r2SCAN+rVV10 gives MgSb [Pbca] a Mg rms displacement from equilibrium along a, ⟨u_a²⟩^(1/2), at 298 K of 0.130 angstrom, an rms vibrational amplitude of Mg in the b direction at 298 K of 0.130 angstrom, an rms displacement of Mg along c at 298 K of 0.142 angstrom, a Sb rms displacement from equilibrium along a, ⟨u_a²⟩^(1/2), at 298 K of 0.109 angstrom, an rms vibrational amplitude of Sb in the b direction at 298 K of 0.115 angstrom and an rms displacement of Sb along c at 298 K of 0.128 angstrom.
r2SCAN+rVV10 predicts that PdBr2 [C2/c] (for T = 600 K) has a frequency below which phonons contribute 50% of κL in 100 nm grains of 71 cm⁻¹ and a frequency below which phonons contribute 90% of κL in 100 nm grains of 112 cm⁻¹.
DFT (r2SCAN) gives BaLaCuS3 [Pnma] a Ba rms displacement from equilibrium along a, ⟨u_a²⟩^(1/2), at 298 K of 0.095 angstrom, an rms vibrational amplitude of Ba in the b direction at 298 K of 0.087 angstrom, an rms displacement of Ba along c at 298 K of 0.096 angstrom, a La rms displacement from equilibrium along a, ⟨u_a²⟩^(1/2), at 298 K of 0.088 angstrom, an rms vibrational amplitude of La in the b direction at 298 K of 0.082 angstrom and an rms displacement of La along c at 298 K of 0.090 angstrom.
r2SCAN + spin-orbit coupling predicts that electrons as charge carriers in CaZnSi [P6_3/mmc] (remark: The undoped crystal's own electrons and holes change the coefficient by 10 μV/K or more up to 10²¹ per cm³ at 300 K, up to 10²¹ at 600 K and up to 10²¹ at 900 K, and the second set's often at heavier doping and lower temperature too. Those values hang on the overlap, and on giving electrons and holes the same relaxation time. r2SCAN can close a real gap. HSE06 gives these bands no gap) has a thermoelectric power (TEP) at 600 K with doping of 1e+18 per cubic centimetre of -26 μV/K, a thermoelectric power (TEP) at 600 K with doping of 1e+19 per cubic centimetre of -27 μV/K, a thermoelectric power (TEP) at 600 K with doping of 1e+20 per cubic centimetre of -34 μV/K and a thermoelectric power (TEP) at 600 K with doping of 1e+21 per cubic centimetre of -67 μV/K.
DFT (r2SCAN) gives LaAl3(BO3)4 [R32] (for T = 600 K) a κph of 4.9 W/(m K), a κL (isotopically pure) of 4.9 W/(m K), a lattice thermal conductivity κL for 100 nm grains of 4.4 W/(m K), a thermal diffusivity α (lattice only) of 1.3 mm²/s, an isochoric heat capacity Cv of 3.70 MJ/(m³ K) and an anharmonic phonon line width in % of frequency (heat-capacity-weighted average) of 2.4.
DFT (r2SCAN) gives Ag3Ga2AlSe6 [I-4] a stiffness matrix element C11 of 77.2 GPa, a stiffness matrix element C12 of 50.5 GPa, a stiffness matrix element C13 of 50.7 GPa, a stiffness matrix element C33 of 67.5 GPa, a stiffness matrix element C44 of 20.4 GPa and a stiffness matrix element C66 of 26.7 GPa.
DFT (r2SCAN) predicts that MgIn2P2 [P63/mmc] (at 300 K) has a frequency at 50% cumulative lattice thermal conductivity of 48 cm⁻¹ and a frequency at 90% cumulative lattice thermal conductivity of 136 cm⁻¹.
r2SCAN+rVV10 predicts that Bi2Sn2Te5 [P-3m1] (at 300 K) has a κph of 1.1 W/(m K), a κL (isotopically pure) of 1.1 W/(m K), a lattice thermal conductivity κL for 100 nm grains of 0.91 W/(m K), a thermal diffusivity α (lattice only) of 0.88 mm²/s, an isochoric heat capacity Cv of 1.22 MJ/(m³ K) and an anharmonic phonon line width in % of frequency (heat-capacity-weighted average) of 3.2.
r2SCAN+U predicts that Sr4Fe6O13 [Iba2] has an energy above hull (E_hull) of 26 meV atom⁻¹ and a crystallographic density Dx of 5.09 g/cm³.
r2SCAN + spin-orbit coupling gives hole transport in Mg2SeS [R-3m] a thermoelectric power (TEP) at 900 K with doping of 1e+18 per cubic centimetre of 680 μV/K, a thermoelectric power (TEP) at 900 K with doping of 1e+19 per cubic centimetre of 483 μV/K, a thermoelectric power (TEP) at 900 K with doping of 1e+20 per cubic centimetre of 292 μV/K and a thermoelectric power (TEP) at 900 K with doping of 1e+21 per cubic centimetre of 140 μV/K.
DFT (r2SCAN) predicts that CaZnO2 [Pna21] has an average phonon frequency of the Ca atoms of 232 cm⁻¹, an average phonon frequency of the Zn atoms of 181 cm⁻¹ and an average phonon frequency of the O atoms of 397 cm⁻¹.
DFT (r2SCAN) gives Zn5Al2S8 [I-4m2] a single-axis rms displacement u_rms (Zn, 0 K) of 0.048 angstrom, a single-axis rms displacement u_rms (Al, 0 K) of 0.052 angstrom and a single-axis rms displacement u_rms (S, 0 K) of 0.050 angstrom.
hybrid DFT (HSE06) predicts that NpI3 [Cmcm] has an ε_inf of 5.40, a refr. index of 2.32, a linear birefringence of 0.374, an electronic zero-frequency reflectivity R(0) of 0.159 and an electronic contribution to the polarizability of 21.4 Å³ per formula unit.
r2SCAN + spin-orbit coupling gives hole transport in SrSb2F12 [P-1] (remark: The holes are so heavy that they may hop rather than move in bands, which the calculation assumes) a peak relaxation-time-normalized power factor at 300 K of 6.4 ×10¹⁰ W/(m K² s), a peak relaxation-time-normalized power factor at 600 K of 6.8 ×10¹⁰ W/(m K² s) and a peak relaxation-time-normalized power factor at 900 K of 6.6 ×10¹⁰ W/(m K² s).
DFT (r2SCAN) gives In3SbO7 [Cmcm] an energy above hull (E_hull) of 52 meV atom⁻¹, an E_coh of 4.42 eV per atom, a crystallographic density Dx of 7.17 g/cm³ and an E_form (SOC) of -1.723 eV per atom.
DFT (r2SCAN) predicts that DyBi2O4Cl [P4/mmm] (at 600 K) has a lattice thermal conductivity along the a axis of 4.5 W/(m K), a lattice thermal conductivity κl in the b direction of 4.5 W/(m K) and a lattice thermal conductivity κl in the c direction of 0.68 W/(m K).